Simulation summary

Calculations on the boron–magnesium complex (B_Ga–Mg_Ga) in zinc-blende gallium arsenide (charge -1, Cs symmetry, local vibrational mode: the 5th highest of 6) with r2SCAN yield a proportion of the vibrational mode's kinetic energy localised on the magnesium of the defect of 0.75, a normalized kinetic energy distribution (KED) weight in the mode for a neighboring As atom 2.55 Å away from the defect's Mg of 0.12, a normalized kinetic energy distribution (KED) weight in the mode for a neighboring As atom 2.14 Å away from the defect's B of 0.10 and a tilt of the defect Mg atom's oscillation direction away from ⟨110⟩ of 8 degrees.
With r2SCAN, we obtain for Nb on W's site next to interstitial H in 2H-WS2 (P63/mmc) (2H polytype, at the measured lattice, charge 0, C2v symmetry, local vibrational mode: the 3rd highest of 5) a proportion of the vibrational mode's kinetic energy localised on the hydrogen of the defect of 0.96 and an angle between the c axis and the displacement of the defect H atom of 0 degrees.
Calculations on the silicon–zirconium complex (Si_Y–Zr_Y) in cubic yttrium oxide (charge -1, C1 symmetry, local vibrational mode: the 2nd highest of 2 found about its light atoms, mainly a stretch of O-Si) with r2SCAN yield a normalized kinetic energy distribution (KED) weight in the mode for a neighboring O atom 1.72 Å away from the defect's Si of 0.53, a proportion of the vibrational mode's kinetic energy localised on the silicon of the defect of 0.22, a fraction of the mode's kinetic energy on a nearby O atom of 0.07, a normalized kinetic energy distribution (KED) weight in the mode for a neighboring O atom 1.71 Å away from the defect's Si of 0.02 and a tilt of the defect Si atom's oscillation direction away from ⟨110⟩ of 21 degrees.
Calculations on the vacancy–hydrogen complex (Vac_As–Hᵢ) in B3 aluminum arsenide (charge -1, Cs symmetry, local vibrational mode: the 4th highest of 5, mostly of atoms other than the defect's H, in a phonon gap) with r2SCAN yield a normalized kinetic energy distribution (KED) weight in the mode for a neighboring Al atom 1.64 Å away from the defect's H of 0.47, a normalized kinetic energy distribution (KED) weight in the mode for a neighboring Al atom 1.87 Å away from the defect's H of 0.12, a fraction of the mode's kinetic energy on a nearby Al atom of 0.06 and a proportion of the vibrational mode's kinetic energy localised on the hydrogen of the defect of 0.04.
With r2SCAN, we obtain for the magnesium–silicon complex (Mg_In–Si_In) in zinc-blende indium phosphide (F4̄3m) (charge 0, Cs symmetry, local vibrational mode: the 7th highest of 12 found about its light atoms, mostly of atoms other than the defect's Si and Mg, in a phonon gap) (remark: further local modes may be missing) a fraction of the mode's kinetic energy on a P atom 2.28 Å from the defect's Si atom of 0.27, a fraction of the mode's kinetic energy on a P atom 2.31 Å from the defect's Si atom of 0.15, a fraction of the mode's kinetic energy on a P atom 2.54 Å from the defect's Mg atom of 0.10, a squared amplitude of the normalised mass-weighted eigenvector on a P atom 2.32 Å from the defect Si, larger of 2 such values of 0.09, a squared amplitude of the normalised mass-weighted eigenvector on a P atom 2.51 Å from the defect Mg, larger of 2 such values of 0.07 and a fraction of the mode's kinetic energy on a P atom 2.51 Å from the defect's Mg atom (smaller fraction of 2 such atoms) of 0.07.
With r2SCAN, we obtain for the indium–beryllium complex (In_Ga–Beᵢ) in wurtzite gallium nitride (P6₃mc) (charge +2, Cs symmetry, local vibrational mode: the highest of 5, mainly a stretch of N-Be) a proportion of the vibrational mode's kinetic energy localised on the beryllium of the defect of 0.65, a normalized kinetic energy distribution (KED) weight in the mode for a neighboring N atom 1.63 Å away from the defect's Be of 0.26 and an angle between the c axis and the displacement of the defect Be atom of 90 degrees.
Calculations on the nitrogen–niobium complex (N_Se–Nb_W) in 2H-tungsten diselenide (2H polytype, at the measured lattice, charge -1, Cs symmetry, local vibrational mode: the highest of 3) with r2SCAN yield a proportion of the vibrational mode's kinetic energy localised on the nitrogen of the defect of 0.95, a fraction of the mode's kinetic energy on a W atom 1.99 Å from the defect's N atom of 0.02 and an angle between the c axis and the displacement of the defect N atom of 31 degrees.
With r2SCAN, we obtain for the aluminum–nitrogen complex (Al_Ge–N_Ge) in germanium-I (at the measured lattice, charge 0, C3v symmetry, local vibrational mode: the 2nd highest of 4, 2-fold degenerate) a proportion of the vibrational mode's kinetic energy localised on the nitrogen of the defect of 0.77 and a proportion of the vibrational mode's kinetic energy localised on the aluminum of the defect of 0.15.